With r2SCAN+rVV10, we obtain for Sb_6/RuAl(110) (clean surface) (non-reacted adsorption configuration) (remark: this method missed its lab check; the slab's magnetism may be an artefact) a relative energy of the upright or heaped isomer with respect to the flat-lying isomer of 2.73 eV.

Calculations on a wurtzite Al0.67Sc0.33N(0001) film sandwiched between two Mo(110) electrodes under short-circuit boundary conditions (8 cation planes thick, ordered alloy with zigzag chains of the rarer cation, bcc Mo strained to fit the film, abrupt single-domain model, with 1/3 N removed for each outermost cation at its top interface, polarized away from the top interface) with r2SCAN+rVV10 (remark: not checked against measurements) yield a P_⊥ (E = 0, mid-film structure, vs. layered hexagonal) of 109.7 μC/cm2, an electric flux density at the center of the film of 111.5 μC/cm2, an out-of-plane strain ε_zz in the middle of the film (vs. bulk at the same in-plane lattice constants) of 0.4 % and a mean out-of-plane polar cation–anion displacement δ_z in the bulk crystal of 0.50 Å.

With TASK, we obtain for O_i point defect near the interface of a-HfO2 on a-InGaZnO4 (1.1 Å into the amorphous HfO2 from interface 2, bonded to 1 Hf + 1 O + 1 Zn at charge +2, bonded to 3 Hf at charge -2) (remark: one site in one model; shallow levels aren't counted; its depth differs with its charge) an equilibrium trap charge state with E_F at E_v of a-InGaZnO4 of 2 e and a q(E_F = E_CBM), a-InGaZnO4 of -2 e.

Calculations on the complex formed by a hafnium-on-indium substitution and an oxygen vacancy defect (HfIn–VO) in bixbyite indium oxide (In site type: 6 × O at mean 2.19 Å, spin polarization 0 μB at q = +3 and 1 μB at q = +2) with DFT-HSE06 (remark: the pair isn't bound at some charges; the host also self-traps holes; such barriers missed their lab check, and real ones can be far lower) yield a classical hole capture barrier at charge +2 from the configuration coordinate diagram of 0.67 eV.

Calculations on the reaction Al(CH3CH(CH2)CH3)3* → Al(CH3CH(CH2)CH3)2* + CH3CH(CH2)CH3* on Al/Ni-terminated NiAl(110) precovered with 1.8 dmap per nm² (1.64 nm² cell, dmap: 1-dimethylamino-2-propoxide) with harmonic transition-state theory on r2SCAN+rVV10//rev-vdW-DF2 (remark: the same calculation in rev-vdW-DF2 missed its lab check on clean surfaces' barriers; the layer rearranges into a higher form than its reference, and a lower one may exist; the search may have missed a lower arrangement of the layer; may be too fast, as any rise to the separated fragments isn't counted) yield a lg(k_fwd/s⁻¹) at 200 °C of 5.3, a lg(k_fwd/s⁻¹) at 300 °C of 6.1 and a lg(k_fwd/s⁻¹) at 400 °C of 6.7.

With RPBE//r2SCAN+rVV10, we obtain for the reaction O-Sb(OEt)2* + Te(SiMe3)2 → O-Sb(OEt)(Te(SiMe3))* + SiMe3(OEt) (ligand swap with a co-reactant; following O-H* + Sb(OEt)3 → O-Sb(OEt)2* + EtOH; the grafted Sb is bonded to one O of the surface) on hydroxylated (101) surface of α-cristobalite SiO2, 4.9 OH nm⁻², all single silanols (1.63 nm² surface cell) (remark: not checked against measurements) a transition-state energy relative to the adsorbed state of 1.27 eV, a TS energy vs. separated reactants of 1.68 eV and a backward barrier from the adsorbed products of 0.87 eV.

With rev-vdW-DF2, we obtain for Ir(acac)3 adsorbed on Ir(111) precovered with 3.1 C2H5 per nm² (1.61 nm² cell, acac: acetylacetonate) (remark: this method missed its lab check on clean surfaces) an adsorption energy (negative values indicate binding) of -1.31 eV and a shift in adsorption energy vs. the clean surface (positive if weaker) of 0.91 eV.

With rev-vdW-DF2, we obtain for an ordered monolayer of the carboxylic acid C12H22O2 (R-COOH → RCOO* + ½ H2, R = undec-10-enyl) on Co(0001) (clean surface) (molecules packed at 3.81 per nm², 1 to a cell) (remark: this kind of calculation missed its lab check; such tilts were far too large) a θ_tilt of the chains (vs surface normal) of 47 °.

With PBE0-D3(BJ) on r2SCAN+rVV10 geometries, we obtain for the reaction Al-O + HBr → Al-Br + H-O of one molecule with one Al-O bond in a-Al3O3N (lowest-lying among such bonds considered) (remark: the same calculation in r2SCAN+rVV10 missed its lab check on reaction energies; a learned potential made the glass; the search is unsure in glasses with a metal) a reaction energy relative to the gas-phase molecule and the pristine glass (negative = exothermic) of 0.32 eV.

With LAK on r2SCAN geometries, we obtain for an O atom (of a hydroxyl; neighbours Zn at 2.04 Å (which has 4 O), Zn at 2.12 Å (4 O), In at 2.36 Å (5 O); H at 0.974 Å; 0.97 Å from the defect) at interstitial H (charge -1; as a hydroxyl; nearest metals Zn at 2.3 Å, Zn at 2.5 Å, In at 2.8 Å, Zn at 3.3 Å and In at 3.3 Å) in a-InZnO (In:Zn = 1:1) (remark: such values missed their lab check; a learned potential made the glass; it may ionize in a larger cell; metals trap two of the electrons, and in HSE06 such forms are almost never as stable as charge +1) a C_Q (e²qQ/h) of ¹⁷O of -6.00 MHz and a quadrupolar asymmetry of 0.76.

With r2SCAN molecular dynamics, we obtain for one impact of a neutral 25 eV N atom on clean (-111) surface of monoclinic HfO2 (incident normal to the surface, aimed at a point 0.1 Å from the highest Hf atom, on a line 1.69 Å from O at the top and 0.10 Å from Hf 0.9 Å under the top, slab at 0 K) (remark: not checked against measurements; one trajectory, not a mean) a substrate broken-bond count (final state) of 0.00.

With DFT-r2SCAN, we obtain for an Co atom dissolved interstitially in amorphous ZrSiO4 (charge state -1, averaged over the lowest-energy site in each cell) (remark: a learned potential made the glass) an electrons lost by Co according to Bader charge analysis of 0.34 e and a total spin moment of the cell of 1 μ_B.

Calculations on an ordered alloy with Si on 1 of 16 Cu sites in Cu in Fm-3m (neutral Cu15Si cell of symmetry Im-3m, in tension along [110], other stresses relaxed) with DFT-PBEsol (remark: not checked against measurements; earlier instabilities weren't tested) yield a theoretical tensile strength, taken at the first true-stress peak of 5.24 GPa, an engineering strain corresponding to the ideal tensile strength of 7.0 % and an ideal tensile strength change (σ_alloy − σ_host)/σ_host of -7.7 %.

With r2SCAN+rVV10, we obtain for a single tungsten adatom on Ta(110) whose surface layer is a quarter Ni (remark: not checked against measurements; the adatom is metastable, as it's lower once it enters or rearranges the surface; it may sink or react before it hops; the slab's magnetism may be an artefact; the added element's arrangement is assumed) an E_d (hopping, easiest direction) of 1.916 eV and an activation energy for adatom exchange with a surface atom of 0.071 eV.

Calculations on a zirconium-on-gallium substitution (ZrGa) in indium gallium zinc oxide in R3m (ordered host, 1×10²⁰ defects per cm³ in charge state +1, excluding free-carrier scattering) with PBEsol (partly with r2SCAN force constants) + T-matrix and Boltzmann transport (remark: the same calculation in r2SCAN missed its lab check on dopants that give free carriers; the defect's scattering is probably a little low; the real, disordered material conducts heat much less well) yield a mean phonon-defect scattering rate τ⁻¹ at a frequency of 3 THz of 35 ns⁻¹.

Calculations on a carbon-on-oxygen substitution (CO) in hexagonal lanthanum oxide in P-3m1 (total magnetic moment 1 μB for q = +1 and 2 μB for q = 0, metastable configuration at q = +1) with DFT-r2SCAN (remark: one charge is never the lowest (negative U); a lower electronic state was found; such values missed their lab check) yield a lattice relaxation energy in charge state +1, starting from the relaxed structure of charge state 0 of 0.67 eV, a Huang–Rhys factor in charge state +1, starting from the geometry of charge state 0 of 20, an effective phonon energy ħΩ in charge state +1, along the +1/0 configuration coordinate of 24 meV, a lattice relaxation energy in charge state 0, starting from the relaxed structure of charge state +1 of 0.71 eV, a Huang–Rhys factor in charge state 0, starting from the geometry of charge state +1 of 21 and an effective phonon energy ħΩ in charge state 0, along the +1/0 configuration coordinate of 25 meV.

Calculations on antipolar orthorhombic (Pbca) HfO2 with K on 6.25% of the cation sites and compensating vacancies on 4.69% of the O sites (stress-free, one quasi-random Hf30K2O61 cell) with r2SCAN+rVV10 (remark: not checked against measurements; the polar phase is strongly distorted) yield a relative energy with respect to the ferroelectric Pca2_1 phase of -30.9 meV per formula unit.

With r2SCAN+rVV10, we obtain for the reaction Si-C + HBr → Si-Br + H-C of one molecule with one Si-C bond in OSG (SiCOH) with a Si-CH2-Si to Si-O-Si ratio of 1:3 (Si32C16O48H32 cell) (for one representative 1.85 Å Si–C bond, attacked Si coordinated by 2 O and 2 C, leaving C by 2 H and 2 Si, at 110°, 110° and 111° to the breaking bond) (remark: the glass is a bond-switching model) a ZPE correction to the energy of the unreacted molecule next to the bond (relative to the free gas and bare glass) of 0.04 eV, a ZPE correction to the barrier measured from the separated reactants (free gas and empty glass) of 0.10 eV and a ZPVE contribution to the reaction energy ΔE_r (w.r.t. the gas-phase reactant and guest-free glass) of 0.16 eV.

With HSE06-D3(BJ)//r2SCAN+rVV10, we obtain for the etch step (*Ge)GeF3 + HCl(g) → *GeH + GeClF3(g) (HCl breaking the last Ge-Ge back bond; once the site has reacted with 2 F2) on (2×1) Ge(100) with one fluorine atom chemisorbed on each atom of the surface dimers (1.28 nm² surface cell) (remark: not checked against measurements; a better way to the gas may need less; may include the relief of strain in an etched pit; other bonds change too) a desorption energy of the gas-phase product of 0.56 eV.

Calculations on interstitial Mn in 3C-SiC in F-43m (charge +1, no free-carrier scattering, 1e20 defects/cm³) with HSE06 (partly with r2SCAN force constants) + T-matrix and Boltzmann transport (remark: the same calculation in r2SCAN missed its lab check on dopants that give free carriers; the defect's scattering is probably a little low; may not be converged in the phonon mesh) yield a κ_L (300 K, massless defect, IFC perturbation only) of 361 W/(m·K).

With optB88-vdW//rev-vdW-DF2, we obtain for the elementary step HCOOH* → CHOH* + O* on PF3-covered Ru(0001) with 2.9 preadsorbed PF3 per nm² (surface cell area 1.02 nm²) (remark: not checked against measurements; an adsorbed state may be short-lived) an energy change of the surface reaction, each species adsorbed on its own of -0.41 eV.

With DFT-r2SCAN, we obtain for an O atom (bonded to 3 Ga; 3.50 Å from the defect) at an O vacancy (charge 0; the missing O was bonded to 2 Ga and 2 Zn; nearest metals Zn at 2.1 Å, Ga at 2.2 Å, Ga at 2.2 Å, Zn at 2.3 Å and Ga at 3.5 Å) in a-GaZnO (Ga:Zn = 2:1) (remark: such values missed their lab check; a learned potential made the glass) a C_Q (e²qQ/h) of ¹⁷O of 6.41 MHz and a quadrupolar asymmetry of 0.13.

With HSE06 on r2SCAN geometries, we obtain for an O atom (bonded to 1 In, 2 Ga and 1 Zn at 1.92 to 2.28 Å) in amorphous phase of In-Ga-Zn-O with 2:3:1 cation stoichiometry (quenched sample no. 6, free of defects) (remark: such values missed their lab check; a learned potential made the glass) a C_Q (e²qQ/h) of ¹⁷O of 2.57 MHz.

Calculations on the aqueous-phase F⁻ attack that cleaves the Si–N bond of the SiN_x model cluster SiF3-N(SiH3)2 (2 additional explicit H₂O, etchant at 1 mol L⁻¹, associative reaction path) with PBE0-D3(BJ)/SMD//B3LYP-D4 (remark: this method missed its lab check; ωB97M-V's Si-N barriers are far below those from measured etch rates) yield a Gibbs free energy barrier at 25 °C (largest rise from the reactants or any preceding minimum) of 51.3 kJ mol⁻¹ and a log10 of the per-bond transition state theory rate in s⁻¹ at 25 °C in 1 M etchant of 3.8.

Calculations on the reaction AlI3* → AlI2* + I* on Al-terminated Al3Ti(110) precovered with 3.6 N(CH3)2 per nm² (surface cell area 1.4 nm²) with rev-vdW-DF2 (remark: this method missed its lab check on clean surfaces' barriers; the layer rearranges into a higher form than its reference, and a lower one may exist; the barrier may be too high, as the path starts above the reactants' lowest state; the saddle has no imaginary mode on a rigid slab) yield an E_a from the adsorbed reactant of 1.07 eV.

Calculations on SiCl2_ads on rhodium (100) with rev-vdW-DF2 (remark: some starts fell apart, so it may be short-lived) yield a shortest Cl–Rh bond length between adsorbate and surface of 2.53 Å, a shortest Si–Rh bond length between adsorbate and surface of 2.28 Å and a d_max(Cl-Si) within the adsorbate of 2.28 Å.

Calculations on one impact of a neutral 15 eV Ar atom on pristine TiN(100) (θ = 0°, impact parameters 1.08 Å to the topmost N and 1.12 Å to Ti 0.2 Å below the top, T = 0 K, depth z positive into the slab from the highest host atom, z < 0 above it) with r2SCAN molecular dynamics (remark: one trajectory, not a mean) yield an instantaneous separation r between the projectile and its nearest neighbour at 1.3 fs of 4.09 Å, an instantaneous separation r between the projectile and its nearest neighbour at 8.9 fs of 3.46 Å, an instantaneous separation r between the projectile and its nearest neighbour at 16.6 fs of 2.86 Å, an instantaneous separation r between the projectile and its nearest neighbour at 24.4 fs of 2.30 Å, an instantaneous separation r between the projectile and its nearest neighbour at 33.3 fs of 1.92 Å and an instantaneous separation r between the projectile and its nearest neighbour at 38 fs of 1.81 Å.

With binary-encounter-Bethe (BEB) theory on G0W0 levels//ωB97X-D3(BJ), we obtain for gaseous SnCl2(OH)2 (name: dichlorodihydroxotin) (remark: this method missed its lab check) a peak electron-impact TICS of 13.5 Å².

Calculations on a single Ag adatom at an A step (with a square microfacet) of Re(0001) with transition-state theory on r2SCAN+rVV10 (remark: this method missed its lab check on barriers) yield a hopping rate per path for step descent at 25 °C of 1.7e+07 s⁻¹, a hopping rate per path for step descent at 100 °C of 1.6e+08 s⁻¹, a hopping rate per path for step descent at 250 °C of 2.1e+09 s⁻¹ and a hopping rate per path for step descent at 400 °C of 8.7e+09 s⁻¹.

Calculations on the complex formed by a magnesium-on-gallium substitution and a zinc-on-gallium substitution (MgGa–ZnGa) in gallium nitride (charge -1, spin 1/2, about C1 symmetry, nucleus: Ga with 4 N at 1.94 to 1.96 Å, 4.86 Å from the atom with the most spin) with DFT-HSE06 (remark: the isotropic part lacks core polarization) yield an isotropic hf interaction constant a of ⁶⁹Ga of -17.0 MHz and an axial hyperfine coupling constant b of ⁶⁹Ga (with A∥ = a + 2b) of 3.80 MHz.

With r2SCAN+rVV10, we obtain for the reaction La-O + H2S → La-SH + H-O of one molecule with one La-O bond in a-La2Si2O7 (at one representative 2.43 Å La–O bond, attacked La coordinated by 6 O, leaving O by 1 Si and 2 La at 116° and 136° to that bond) (remark: not checked against measurements; a learned potential made the glass; other bonds change too; the search is unsure in glasses with a metal) an E(pre-reaction complex) − E(empty glass) − E(free molecule) of 0.74 eV.

Calculations on defect complex of C_O and H near the interface of amorphous Al2O3 on amorphous InGaZn4O7 (within non-crystalline Al2O3, 0.3 Å from interface no. 1) with TASK (remark: one site in one model; a metastable level in HSE06; the passivant doesn't stay bonded at the defect; a nearby site is lower; a lower state of another sort isn't counted; includes a wider rearrangement of the stack; an unsure charge correction; the same calculation in HSE06 missed its lab check) yield a Fermi level above the amorphous InGaZn4O7 VBM at which charge states +7 and +6 have equal formation energy of 1.80 eV.